amorphous SiO₂ surface bearing 4.1 OH groups per nm², reaction O-[C4H12NSi]* + Hf(OiPr)4 → O-Hf(OiPr)3* + [C4H12NSi]OiPr (Hf(OiPr)4 = tetraisopropoxohafnium) at a full inhibitor layer of bis(dimethylamino)dimethylsilane (bound by SiMe2(NMe2)2 + H* → SiC4H12N* + C2H7N; 2.1 per nm²), 1.45 nm² supercell
functional: ωB97M-V//r2SCAN+rVV10
remark: not checked against measurements; an unconfirmed saddle; one patch of a glass that a learned potential made; the slab has a lower form
apparent barrier (transition state vs. separated reactants): 0.21 eV
activation barrier from the adsorbed state: 1.45 eV